1. Ag2Cr3TaS8 (P2/m): r²SCAN ΔE_f -0.87 eV atom⁻¹
2. Al16Os7Hf6 (Fm-3m, cubic): r²SCAN ΔE_f -0.60 eV atom⁻¹
3. Rb4I3Br (Cmmm): r²SCAN+rVV10 ΔE_f -1.77 eV atom⁻¹
4. Al8Au4BaSi (P4mm, tetragonal): r²SCAN ΔE_f -0.51 eV atom⁻¹
5. Sr3Ag8 (Immm): r²SCAN ΔE_f -0.20 eV atom⁻¹
6. AuBi6O12 (R-3, rhombohedral): r²SCAN ΔE_f -0.97 eV atom⁻¹
7. C8H16N2O6 (P21/c, monoclinic): r²SCAN+rVV10 ΔE_f -0.50 eV atom⁻¹
8. Ga3Sr2Ba2 (C2/m, monoclinic): r²SCAN ΔE_f -0.35 eV atom⁻¹
9. Y2H4Se (R-3m, rhombohedral): r²SCAN ΔE_f -1.12 eV atom⁻¹
10. BiTi2Zr2Sb (I4mm, tetragonal): r²SCAN ΔE_f -0.55 eV atom⁻¹
11. Ba2Mg12Zn7 (P-6): r²SCAN ΔE_f -0.11 eV atom⁻¹
12. NpCe2Na2S6 (C2/m, monoclinic): r²SCAN+rVV10 ΔE_f -1.98 eV atom⁻¹